1. gaseous AlCpMe2: PBE0-D3(BJ) dipole moment 0.92 D, HOMO energy -6.25 eV, theoretical HOMO-LUMO gap 5.90 eV, zero-point energy 406.3 kJ/mol, standard entropy at 298 K 414 J/(mol K), harmonic wavenumber of the strongest infrared band 832 cm-1
2. RuAl (space group Pm-3m), interstitial N, most stable site, N next to 2 Al and 4 Ru: r²SCAN vibrational energy ħω of N in the fixed host (lowest of three modes) 62 meV, vibrational energy ħω of N in the fixed host (middle of three modes) 62 meV, vibrational energy ħω of N in the fixed host (highest of three modes) 94 meV